{"compound": "α-cristobalite SiO2(101) with 4.9 single silanols per nm²", "system": "reaction O-SiH3* + HCOOH → O-SiH2(O2CH)* + H2 (co-reactant's ligand exchange; following O-H* + SiH3(NiPr2) → O-SiH3* + HNiPr2; the grafted Si is bonded to one O of the surface), 1.63 nm² cell", "method": "transition-state theory on HSE06-D3(BJ)//r2SCAN+rVV10 with a CCSD(T) cluster correction", "remark": "r2SCAN+rVV10 missed its lab check on barriers", "common logarithm of the reaction rate in s⁻¹ per open site under 1 Torr of reactant gas at 100 °C": -10.3, "common logarithm of the reaction rate in s⁻¹ per open site under 1 Torr of reactant gas at 200 °C": -8.2, "common logarithm of the reaction rate in s⁻¹ per open site under 1 Torr of reactant gas at 300 °C": -6.7, "common logarithm of the reaction rate in s⁻¹ per open site under 1 Torr of reactant gas at 400 °C": -5.7, "log10 surface reaction rate constant (s⁻¹, from the adsorbed state, 100 °C)": -8.5, "log10 surface reaction rate constant (s⁻¹, from the adsorbed state, 200 °C)": -4.3}
{"compound": "4H-SiC (0001) surface with the remaining sites H-covered", "system": "reaction H(g) + NH2* → NH* + H2(g) (abstraction by a radical) at a surface Si atom, neighbouring Si atom carrying H, lateral cell area 0.98 nm²", "method": "transition-state theory on HSE06-D3(BJ)//r2SCAN+rVV10", "remark": "r2SCAN+rVV10 missed its lab check on barriers", "common logarithm of the barrier-crossing frequency per free site, in s⁻¹, from the gas at 1 Torr and 1100 °C": 2.7, "common logarithm of the barrier-crossing frequency per free site, in s⁻¹, from the gas at 1 Torr and 1350 °C": 3.1, "common logarithm of the barrier-crossing frequency per free site, in s⁻¹, from the gas at 1 Torr and 1600 °C": 3.3}
{"compound": "Ge(111) with a single hydrogen atom chemisorbed on each first-layer germanium atom", "system": "etch step (*Ge)SiH3 + H2O(g) → *GeH + SiH3(OH)(g) (H2O breaking the last Si-Ge back bond), A_cell = 1.25 nm²", "method": "transition-state theory on RPBE//r2SCAN+rVV10", "remark": "r2SCAN+rVV10 missed its lab check on barriers", "log10 of the elementary-step rate per free surface site in s⁻¹ from the gas at p = 1 Torr and T = 25 °C": -22.5, "log10 of the elementary-step rate per free surface site in s⁻¹ from the gas at p = 1 Torr and T = 250 °C": -12.3, "log10 of the elementary-step rate per free surface site in s⁻¹ from the gas at p = 1 Torr and T = 600 °C": -6.8}
{"compound": "β-phase ZrF₄(100)", "system": "ligand transfer F* + In(CH3)3 → CH3* + InF(CH3)2, which hands CH3 to a top Zr atom (originally bonded to 6 F), 1.54 nm² slab cell", "method": "transition-state theory on RPBE//r2SCAN+rVV10", "remark": "r2SCAN+rVV10 missed its lab check on barriers; a lower path may exist; the products lie above the transition state", "log10 of the gas-surface reaction rate per open site in s⁻¹ at 1 Torr and 150 °C, gas phase as the initial state": -11.6, "log10 of the gas-surface reaction rate per open site in s⁻¹ at 1 Torr and 250 °C, gas phase as the initial state": -9.7, "log10 of the gas-surface reaction rate per open site in s⁻¹ at 1 Torr and 350 °C, gas phase as the initial state": -8.4}
{"compound": "F-terminated Si₀.₅Ge₀.₅(100)-(2×1) with one F per dimer atom", "system": "etch step F2(g) → F (on a further Ge and a further Ge) + F (on the site's neighbour Ge), with the surface's Ge-Ge parted (the first reaction of F2 near the Si-Ge back bond of (*Ge)(*GeF)(*Si)SiF), near the site: one Ge that starts bonded to Si at 2.39, Ge at 2.44, Ge at 2.44 and Ge at 2.45 Å, 1.22 nm² cell", "method": "transition-state theory on RPBE//r2SCAN+rVV10", "remark": "r2SCAN+rVV10 missed its lab check on barriers; another bond may react more easily; one random arrangement of the alloy", "log10 of the elementary-step rate per free surface site in s⁻¹ from the gas at p = 1 Torr and T = 25 °C": -1.1, "log10 of the elementary-step rate per free surface site in s⁻¹ from the gas at p = 1 Torr and T = 250 °C": 0.7, "log10 of the elementary-step rate per free surface site in s⁻¹ from the gas at p = 1 Torr and T = 600 °C": 1.9}
{"compound": "Si(110), with one H on each top Si atom", "system": "etch step H2O2(g) → H2O (near the surface, with no covalent bond to it) + O (on the site's own Si and its neighbour Si), with the surface's Si-Si (the named bond) parted (the first reaction of H2O2 near the Si-Si chain bond of (*Si)(*SiH)Si(OH)2; once the site has reacted with 1 H2O), 1.25 nm² cell", "method": "transition-state theory on HSE06-D3(BJ)//r2SCAN+rVV10", "remark": "r2SCAN+rVV10 missed its lab check on barriers; another bond may react more easily", "log10 of the elementary-step rate per free surface site in s⁻¹ from the gas at p = 1 Torr and T = 25 °C": -7.7, "log10 of the elementary-step rate per free surface site in s⁻¹ from the gas at p = 1 Torr and T = 250 °C": -3.7, "log10 of the elementary-step rate per free surface site in s⁻¹ from the gas at p = 1 Torr and T = 600 °C": -1.4, "log10 of the elementary-step rate constant in s⁻¹ from the adsorbed state at T = 25 °C": -4.9, "log10 of the elementary-step rate constant in s⁻¹ from the adsorbed state at T = 250 °C": 2.6, "log10 of the elementary-step rate constant in s⁻¹ from the adsorbed state at T = 600 °C": 6.6}
{"compound": "amorphous Si₃N₄ with surface concentrations [F] = 4.3 nm⁻² and [NH] = 4.3 nm⁻²", "system": "etch step (*N)2SiF2 + ClF3(g) → (*N)SiF3 + *N(ClF2) (ClF3 breaking the Si-N back bond; once the site has reacted with 1 HF), attack on the 1.72 Å bond of the Si with pre-reaction bonds to F (1.58, 1.58 Å) and N (1.72, 1.74 Å), in a cell of 1.16 nm²", "method": "transition-state theory on r2SCAN+rVV10", "remark": "this method missed its lab check on barriers; a lower path may exist; its edge-sharing tetrahedra may be unusually reactive; one patch of a glass that a learned potential made; one site of one small amorphous model; the surface is metastable, as it has a lower form", "log10 of the elementary-step rate per free surface site in s⁻¹ from the gas at p = 1 Torr and T = 25 °C": -1.9, "log10 of the elementary-step rate per free surface site in s⁻¹ from the gas at p = 1 Torr and T = 250 °C": 0.0, "log10 of the elementary-step rate per free surface site in s⁻¹ from the gas at p = 1 Torr and T = 600 °C": 1.2, "log10 of the elementary-step rate constant in s⁻¹ from the adsorbed state at T = 25 °C": -0.7, "log10 of the elementary-step rate constant in s⁻¹ from the adsorbed state at T = 250 °C": 5.5, "log10 of the elementary-step rate constant in s⁻¹ from the adsorbed state at T = 600 °C": 8.8}